Calculated properties

formula	symmetry	case	measured	theory	lattice constant a [Å]	lattice constant c [Å]
K2PdCl4	P4/mmm	under +0.75% of biaxial strain in the (001) plane	unstrained K2PdCl4 (tetragonal, P4/mmm): a = 7.054, c = 4.108 Å	DFT (PBEsol)	7.037	4.045